According to r²SCAN+rVV10, ZrRbS2F (P21/m, no. 11) has an occupation n_2p per F atom of 5.6 and a VBM-referenced center of mass of the occupied F 2p partial DOS of -4.56 eV. At the r²SCAN level, La17Al4Si9N33 (F-43m) shows an occupation n_3p per Si atom of 1.0, a VBM-referenced center of mass of the occupied Si 3p partial DOS of -3.95 eV, an occupation n_2p per N atom of 4.2 and a VBM-referenced center of mass of the occupied N 2p partial DOS of -2.14 eV. At the r²SCAN level, Co3Al3Si (R-3m) shows an occupation n_3d per Co atom of 8.1, an occupied Co 3d band centre relative to EF of -2.12 eV, an occupation n_3p per Al atom of 2.2, an occupied Al 3p band centre relative to EF of -4.38 eV, an occupation n_3p per Si atom of 2.9 and an occupied Si 3p band centre relative to EF of -4.64 eV. According to r²SCAN, intermetallic YMg3Ir (P21/m, no. 11) has an occupation n_4d per Y atom of 2.4, an occupied Y 4d band centre relative to EF of -2.19 eV, an occupation n_5d per Ir atom of 8.5 and an occupied Ir 5d band centre relative to EF of -2.43 eV.